First-principles data

At the PBEsol ΔSCF on r2SCAN+rVV10 geometries level, a C atom (in a molecule with no bond to the surface; bonded to H, 2 C and Ru; one of 10 alike) of intact adsorbed RuCp2 on amorphous SiO2 with 4.1 OH per nm² (coverage 0.69 per nm²) (remark: not checked against measurements; one small patch, and a learned potential made the glass; the surface is metastable, as it has a lower form) shows a core-level C 1s binding-energy shift (relative to C bonded to H, 2 C and Ru in gaseous RuCp2) of 0.16 eV.

At the r2SCAN ΔSCF on r2SCAN+rVV10 geometries level, a C atom (in C4H10AlO; bonded to 3 H and C; one of 2 alike) of reacted AlMe2(OiPr) (split into C4H10AlO (on Ru) and CH3 (on Ru)) on clean (0001) surface of ruthenium (coverage 0.99 per nm²) (remark: not checked against measurements; other products may be lower; a charge-transfer final state, so the main line may lie higher) shows a core-level C 1s binding-energy shift (relative to C bonded to 3 H and C in gaseous AlMe2(OiPr), after adding the adsorbate-free surface's work function) of -0.33 eV and a final-state (screening) part of the C 1s shift (relative to C bonded to 3 H and C in gaseous AlMe2(OiPr), after adding the adsorbate-free surface's work function) of -1.68 eV.